Calculated properties

Task: estimate the r2SCAN+rVV10 result for a free-standing (010) slab of monoclinic (P21/c) ZrO$_2$ with 12 cation layers (bare) (remark: not checked against measurements).
Answer: surface stress along the 5.13 Å cell edge (tensile positive) 0.96 N/m, surface stress perpendicular to the 5.13 Å cell edge (tensile positive) 4.44 N/m and surface shear stress magnitude along the 5.13 Å cell vector 0.47 N/m